[DFT-PBEsol] Na2CdSnSe4 (C2/m), -0.75% biaxial strain in the (010) plane: longest Se bond length in the first coordination shell = 3.039 angstrom, (010) out-of-plane strain = 0.454 %
[rev-vdW-DF2] monoclinic ordered MoSe0.25Te1.75 (Pm), -0.8% (001) biaxial strain: longest Se bond length in the first coordination shell = 2.562 angstrom, (001) out-of-plane strain = 0.395 %
[PBE+D3(BJ)] monoclinic HfS2Se2Sn (Pm), at 4 GPa: longest Se bond length in the first coordination shell = 2.687 angstrom, volume change = -8.756 %
[r2SCAN+D3(BJ)] monoclinic ordered WSe0.5Te1.5 (Pm), ε_[010] = +1.5%, uniaxial: longest Se bond length in the first coordination shell = 2.699 angstrom, ⟨ε⊥⟩ = -0.517 %
[DFT-PBEsol] monoclinic Pb4SSe2Te (Cm), +0.75% (100) biaxial strain: longest Se bond length in the first coordination shell = 3.105 angstrom, (100) out-of-plane strain = -0.832 %
[r2SCAN+D3(BJ)] monoclinic selenium (P21/c), -0.5% (001) biaxial strain: longest Se bond length in the first coordination shell = 2.358 angstrom
[DFT (LDA)] monoclinic Se2Te2Zr5 (C2/m), -1% (100) biaxial strain: longest Se bond length in the first coordination shell = 2.839 angstrom, (100) out-of-plane strain = 0.905 %
[PBE+D3(BJ)] monoclinic S2Se2VZr (Pm), ε_[001] = -1%, uniaxial: longest Se bond length in the first coordination shell = 2.669 angstrom, ⟨ε⊥⟩ = 0.218 %
[PBE+D3(BJ)] orthorhombic ordered Mo0.75W0.25Se2 (Pmm2): longest Se bond length in the first coordination shell = 2.532 angstrom
[rev-vdW-DF2] PtWSe4 (P2/m), at 4 GPa: longest Se bond length in the first coordination shell = 2.573 angstrom, volume change = -6.932 %
[DFT-PBEsol] orthorhombic ordered FeSe0.5Te0.5 (Pmmn), ε_[001] = -0.8%, uniaxial: longest Se bond length in the first coordination shell = 2.505 angstrom, ⟨ε⊥⟩ = 0.189 %
[DFT-PBE] orthorhombic ordered SnS0.8Se0.2 (Immm): longest Se bond length in the first coordination shell = 3.008 angstrom